* rhombohedral InSe: PBEsol on HSE06 bands + spin-orbit coupling hole drift mobility μp (⊥ c, T = 300 K) 40.88 cm2/V·s, μh along c at 300 K 297.1 cm2/V·s, hole mobility along the stress direction at 300 K 40.88 cm2/V·s, average hole mobility perpendicular to the stress at 300 K 169.0 cm2/V·s; vs experiment: InSe (phase not stated): hole mobility = 5 cm²/(V s)
* TaMo2Si3 (space group #38): SevenNet-l3i5 (machine-learned potential) E_f -0.28 eV atom⁻¹
* Ga3BP4 (space group #115): PBEsol hole effective mass (harmonic mean over directions) 0.231 m0, Hill-averaged shear modulus GH 63.11 GPa, Young's modulus E in the Hill approximation 156.2 GPa, c11 188.4 GPa, c12 36.61 GPa
* Al2InP2Sb (space group #8): MN15-L (remark: doubtful) electron effective mass m* 0.33 m0
* Pd5PtCu2 (space group I4/mmm): r2SCAN+SOC density of states within about 0.4 eV of the Fermi energy 1.168 states/eV per atom, enthalpy of mixing ΔH_mix from the P4/mmm end members Pt3Cu and Pd3Cu -9.679 meV atom⁻¹
* ZnSbTe (space group #31): PBEsol E_f -0.01 eV atom⁻¹
* La3YO (space group Pm-3m): PBEsol ω_max(Γ) of the simulation cell 291.5 1/cm, enthalpy of mixing ΔH_mix from the Pm-3m end members La4O and Y4O -18.11 meV atom⁻¹, Poisson's ratio (Voigt–Reuss–Hill average) 0.259, isotropic aggregate VP 3.929 km/s, S-wave velocity of the polycrystalline material 2.240 km/s, ΘD (elastic) 248.8 K
* B4N2PAs (space group #160), uniaxial strain ∥ [0001]: -1%: PBEsol density of states within about 0.2 eV of the Fermi energy 0.037 states/eV per atom, strain energy Es 1.481 meV atom⁻¹, uniaxial stress (tension positive) -5.398 GPa
* ZnPdRhIn (space group #216): HSE06 theoretical bandgap energy 0.00 eV
* CuCoZnGa (space group F-43m): MACE-MPA-0 (machine-learned potential) Hill-averaged shear modulus GH 37.09 GPa, Young's modulus E in the Hill approximation 102.3 GPa, c11 152.1 GPa, c12 135.9 GPa, c44 88.61 GPa, Poisson's ratio (Voigt–Reuss–Hill average) 0.379
* PtTa (space group #51), uniaxial strain ∥ [001]: +1%: PBEsol volume per atom 16.0 A^3/atom
* InScY2N4 (space group #123), (001) biaxial strain, ε = +1.5%: LDA strain energy Es 6.911 meV atom⁻¹, half-trace of the in-plane stress tensor (compression negative) 5.372 GPa